DFT results

We ran MS1 on Ga1 Mg2 Mn1 N4 (space group Pmn2_1, orthorhombic) and found that its conduction-band effective mass is 0.98 m_e.

When Al3 Ga3 In2 S4 Te4 (space group Cm, monoclinic) is calculated with r2SCAN+D3(BJ) (remark: doubtful: the gap is so narrow that the bands may be inverted), the conduction-band effective mass is 0.29 m_e.

When Bi1 O14 Sb7 (space group P1, triclinic) is calculated with GGA-PBEsol, the conduction-band effective mass is 0.85 m_e.

When Br2 Cu1 Li4 N1 (space group Immm, orthorhombic) is calculated with HISS+SOC, the conduction-band effective mass is 0.46 m_e.

We ran LDA on As1 Cl6 Na2 Rb1 (space group R-3, rhombohedral) (remark: doubtful) and found that its conduction-band effective mass is 1.24 m_e.

We ran OFR2 on N4 Nb1 O4 Ta3 (space group C2, monoclinic) and found that its conduction-band effective mass is 0.38 m_e.

When Rb2AgAuH6 (space group I4/mmm) is calculated with WC, the conduction-band effective mass is 0.77 m_e.

We ran PBEsol+D3(BJ) on Ba2 Cd1 O2 S2 Zn1 (space group P3m1, trigonal) and found that its conduction-band effective mass is 0.24 m_e.

We ran HSE06+D3 on S3 Sc2 (space group P-3m1, trigonal) and found that its conduction-band effective mass is 0.64 m_e.

When a 2D slab of Br2 Cd1 I2 Pb1 (space group C2/m, monoclinic) (thickness of 2 layers) is calculated with N12, the conduction-band effective mass is 0.41 m_e.

When Mo2 S7 Se3 W3 (space group Cm, monoclinic) is calculated with LDA, the conduction-band effective mass is 0.60 m_e.

When a 2D slab of Bi5 S2 Sb1 Te7 (space group Cm, monoclinic) (thickness 1 layer) is calculated with HSE06+D3(BJ), the conduction-band effective mass is 0.17 m_e.

When Lu2 Nb1 O8 V1 (space group C2, monoclinic) is calculated with GGA-PBEsol, the conduction-band effective mass is 2.62 m_e.

When C6 Lu5 Sc3 (space group P1, triclinic) is calculated with r2SCAN-L (remark: doubtful), the conduction-band effective mass is 0.24 m_e.

We ran mBEEF on Li1 Nb3 O12 Sr4 (space group Im-3m, cubic) and found that its conduction-band effective mass is 0.86 m_e.

We ran r2SCAN+D3(BJ) on a 2D slab of Hf2 S3 Se1 (space group Pm, monoclinic) (thickness of 3 layers) and found that its conduction-band effective mass is 0.44 m_e.

We ran vdW-DF-cx on Al1 As1 O4 (space group Cmmm, orthorhombic) and found that its conduction-band effective mass is 0.30 m_e.

When Cs2ZnSnSe4 (space group I-42m) is calculated with LDA, the conduction-band effective mass is 0.45 m_e.

We ran r²SCAN on Mg1 Se2 Zn1 (space group Pna2_1, orthorhombic) and found that its conduction-band effective mass is 0.18 m_e.

We ran HSE06 on K1 Na7 O4 (space group P3m1, trigonal) and found that its conduction-band effective mass is 0.42 m_e.

We ran HSE06 on Ca2 Pb2 S1 Te3 (space group I4/mmm, tetragonal) and found that its conduction-band effective mass is 0.14 m_e.

We ran HISS on Cl2 F1 Rb1 (space group Cm, monoclinic) and found that its conduction-band effective mass is 1.08 m_e.

When Hf3 S4 Se4 Ti1 (space group Cm, monoclinic) is calculated with HSE03 (remark: doubtful), the conduction-band effective mass is 0.63 m_e.

When Ge2 Pb1 S1 Sn2 Te4 (space group P1, triclinic) is calculated with mBJ, the conduction-band effective mass is 0.25 m_e.

We ran rev-vdW-DF2 on Al1 Ga2 In1 S2 Se1 Te1 (space group Cm, monoclinic) and found that its conduction-band effective mass is 0.15 m_e.

We ran r²SCAN on Al2 Ga2 N1 P3 (space group R3m, rhombohedral) and found that its conduction-band effective mass is 0.15 m_e.

We ran HSE06 on B3 Ba1 Li1 N6 Sr3 (space group R-3m, rhombohedral) and found that its conduction-band effective mass is 0.38 m_e.

When Al3Sc6InGa2N12 (space group P-1) is calculated with GGA-PBEsol (remark: doubtful), the conduction-band effective mass is 0.44 m_e.

We ran LDA on Al2 Ga1 Li3 O6 (space group C2/m, monoclinic) and found that its conduction-band effective mass is 0.54 m_e.

We ran r2SCAN+rVV10 on MnTa2F12 (space group P-1) (remark: doubtful) and found that its conduction-band effective mass is 3.75 m_e.

We ran GGA-PBEsol on O8 Si1 Sn3 (space group Immm, orthorhombic) and found that its conduction-band effective mass is 0.22 m_e.

We ran GGA-PBEsol on Al4 Ca3 O10 Sr1 (space group P1, triclinic) and found that its conduction-band effective mass is 0.44 m_e.